Simulation summary

| Crystal | Space group | Method | Average DOS within approximately ±0.4 eV of the Fermi level [states/eV per atom] |
|---|---|---|---|
| Ni<sub>2</sub>Cu<sub>4</sub>In<sub>7</sub>Sn | Pm | mBEEF | 0.417 |